{"compound": "clean m-HfO₂(-111)", "system": "surface Hf atom (bonded to 6 O, and to C of the adsorbate; 0.9 Å below the adsorbate-free surface's top heavy atom) beside intact adsorbed AlMe2Cl, surface coverage 0.76 nm⁻²", "method": "HSE06 ΔSCF on r²SCAN+rVV10 geometries", "remark": "its lab check passed, but had no case like this; less sure for a transition metal in a compound", "Hf 4f7/2 chemical shift referenced to the substrate's own Hf 4f7/2 line [eV]": 0.23}